amorphous SiBaZrON (20.5 at.% Si, 13.8 at.% Ba, 5.1 at.% Zr, 52.2 at.% O and 8.5 at.% N)
functional: r2SCAN with HSE06's shift
remark: a learned potential made the glass
theoretical Tauc gap: 4.49 eV
refractive index at 633 nm: 1.779

amorphous boron silicon oxide (Si/(B+Si) = 0.31)
functional: r2SCAN with HSE06's shift
remark: a learned potential made the glass
theoretical Tauc gap: 8.26 eV
refractive index at 633 nm: 1.451

amorphous aluminum barium hafnium oxide (Ba/(Al+Ba+Hf) = 0.19, Hf/(Al+Ba+Hf) = 0.1)
functional: r2SCAN with HSE06's shift
remark: a learned potential made the glass
theoretical Tauc gap: 5.75 eV
refractive index at 633 nm: 1.723

amorphous Ta95Hf5 oxide
functional: r2SCAN with HSE06's shift
remark: a learned potential made the glass
theoretical Tauc gap: 4.63 eV
refractive index at 633 nm: 2.135

amorphous tantalum titanium aluminum oxide (Ti/(Ta+Ti+Al) = 0.38, Al/(Ta+Ti+Al) = 0.14)
functional: r2SCAN with HSE06's shift
remark: a learned potential made the glass
theoretical Tauc gap: 4.30 eV
refractive index at 633 nm: 2.114

amorphous Zr57Ta31Al12 oxide
functional: r2SCAN with HSE06's shift
remark: a learned potential made the glass
theoretical Tauc gap: 4.96 eV
refractive index at 633 nm: 2.103

amorphous tantalum lanthanum oxide (Ta0.79La0.21O2.29)
functional: r2SCAN with HSE06's shift
remark: a learned potential made the glass
theoretical Tauc gap: 4.87 eV
refractive index at 633 nm: 2.082

amorphous LaSiHfON (26.1 at.% La, 8.1 at.% Si, 6.5 at.% Hf, 40.9 at.% O and 18.4 at.% N)
functional: r2SCAN with HSE06's shift
remark: a learned potential made the glass
theoretical Tauc gap: 3.72 eV
refractive index at 633 nm: 2.161

amorphous Se-Sb-Ga (25 at.% Sb and 15 at.% Ga, balance Se)
functional: r2SCAN with HSE06's shift
remark: a learned potential made the glass; this method failed a lab check: Tauc gap, between like materials
theoretical Tauc gap: 1.42 eV

amorphous Te-As-Ge (35 at.% As and 15 at.% Ge, balance Te)
functional: r2SCAN with HSE06's shift
remark: a learned potential made the glass; this method failed a lab check: Tauc gap, between like materials
theoretical Tauc gap: 0.687 eV

amorphous aluminum hafnium silicon oxide (Hf/(Al+Hf+Si) = 0.36, Si/(Al+Hf+Si) = 0.27)
functional: r2SCAN with HSE06's shift
remark: a learned potential made the glass
theoretical Tauc gap: 5.82 eV
refractive index at 633 nm: 1.793

amorphous lanthanum magnesium oxide (La0.9Mg0.1O1.45)
functional: r2SCAN with HSE06's shift
remark: a learned potential made the glass
theoretical Tauc gap: 4.81 eV
refractive index at 633 nm: 2.079

amorphous silicon magnesium oxide (Mg/(Si+Mg) = 0.25)
functional: r2SCAN with HSE06's shift
remark: a learned potential made the glass
theoretical Tauc gap: 6.44 eV
refractive index at 633 nm: 1.524

amorphous Ta-Nb-O (cation ratio Ta:Nb = 56:44)
functional: r2SCAN with HSE06's shift
remark: a learned potential made the glass
theoretical Tauc gap: 4.42 eV
refractive index at 633 nm: 2.106

amorphous hafnium tantalum oxide (Ta/(Hf+Ta) = 0.5)
functional: r2SCAN with HSE06's shift
remark: a learned potential made the glass
theoretical Tauc gap: 4.68 eV
refractive index at 633 nm: 2.146

amorphous Ge20S80
functional: r2SCAN with HSE06's shift
remark: a learned potential made the glass; this method failed a lab check: Tauc gap, between like materials
theoretical Tauc gap: 2.43 eV

amorphous indium aluminum zinc oxide (Al/(In+Al+Zn) = 0.32, Zn/(In+Al+Zn) = 0.09)
functional: r2SCAN with HSE06's shift
remark: a learned potential made the glass
theoretical Tauc gap: 2.57 eV
refractive index at 633 nm: 1.960

amorphous Si oxynitride with 85% N
functional: r2SCAN with HSE06's shift
remark: a learned potential made the glass
theoretical Tauc gap: 4.66 eV
refractive index at 633 nm: 1.979

amorphous AlSiON (29.9 at.% Al, 10 at.% Si, 50.5 at.% O and 9.6 at.% N)
functional: r2SCAN with HSE06's shift
remark: a learned potential made the glass
theoretical Tauc gap: 5.44 eV
refractive index at 633 nm: 1.704

amorphous SiSrON (27 at.% Si, 15.9 at.% Sr, 31.4 at.% O and 25.7 at.% N)
functional: r2SCAN with HSE06's shift
remark: a learned potential made the glass
theoretical Tauc gap: 4.84 eV
refractive index at 633 nm: 1.802

amorphous silicon zinc oxide (Si0.81Zn0.19O1.81)
functional: r2SCAN with HSE06's shift
remark: a learned potential made the glass
theoretical Tauc gap: 5.49 eV
refractive index at 633 nm: 1.501

amorphous SiAlBON (26.8 at.% Si, 6.8 at.% Al, 2.1 at.% B, 59.2 at.% O and 5.1 at.% N)
functional: r2SCAN with HSE06's shift
remark: a learned potential made the glass
theoretical Tauc gap: 6.42 eV
refractive index at 633 nm: 1.528

amorphous Zr49Si35Hf16 oxide
functional: r2SCAN with HSE06's shift
remark: a learned potential made the glass
theoretical Tauc gap: 5.42 eV
refractive index at 633 nm: 1.935

amorphous Hf-Ti-O (cation ratio Hf:Ti = 70:30)
functional: r2SCAN with HSE06's shift
remark: a learned potential made the glass
theoretical Tauc gap: 4.34 eV
refractive index at 633 nm: 2.150

amorphous Te-Ge-Sb-Si (28 at.% Ge, 12 at.% Sb and 8 at.% Si, balance Te)
functional: r2SCAN with HSE06's shift
remark: a learned potential made the glass; this method failed a lab check: Tauc gap, between like materials
theoretical Tauc gap: 0.589 eV

amorphous aluminum zirconium oxide (Zr/(Al+Zr) = 0.37)
functional: r2SCAN with HSE06's shift
remark: a learned potential made the glass
theoretical Tauc gap: 5.49 eV
refractive index at 633 nm: 1.904

amorphous titanium niobium oxide (Nb/(Ti+Nb) = 0.43)
functional: r2SCAN with HSE06's shift
remark: a learned potential made the glass
theoretical Tauc gap: 4.08 eV
refractive index at 633 nm: 2.316

amorphous hafnium strontium oxide (Sr/(Hf+Sr) = 0.25)
functional: r2SCAN with HSE06's shift
remark: a learned potential made the glass
theoretical Tauc gap: 5.55 eV
refractive index at 633 nm: 1.991

amorphous indium aluminum gallium zinc oxide (Al/(In+Al+Ga+Zn) = 0.25, Ga/(In+Al+Ga+Zn) = 0.08, Zn/(In+Al+Ga+Zn) = 0.05)
functional: r2SCAN with HSE06's shift
remark: a learned potential made the glass
theoretical Tauc gap: 2.64 eV
refractive index at 633 nm: 1.976

amorphous indium gallium silicon germanium oxide (Ga/(In+Ga+Si+Ge) = 0.27, Si/(In+Ga+Si+Ge) = 0.27, Ge/(In+Ga+Si+Ge) = 0.15)
functional: r2SCAN with HSE06's shift
remark: a learned potential made the glass
theoretical Tauc gap: 3.51 eV
refractive index at 633 nm: 1.815

amorphous tin indium tungsten oxide (In/(Sn+In+W) = 0.39, W/(Sn+In+W) = 0.06)
functional: r2SCAN with HSE06's shift
remark: a learned potential made the glass
theoretical Tauc gap: 2.59 eV
refractive index at 633 nm: 2.068

amorphous SiZrBON (28.8 at.% Si, 3.6 at.% Zr, 3.2 at.% B, 54.1 at.% O and 10.3 at.% N)
functional: r2SCAN with HSE06's shift
remark: a learned potential made the glass
theoretical Tauc gap: 5.22 eV
refractive index at 633 nm: 1.607